Crystal & Symmetry & Method & E_ads(O) with this run's functional [eV] & H2O adsorption energy E_ads from the exchange-correlation functional used in this trial [eV] & ΔE_O* − ΔE_H2O* using the same functional as the try [eV] \\
\hline
(20-1) samarium sesquioxide surface & C2/m & r²SCAN & 2.40 & -0.80 & 3.20 \\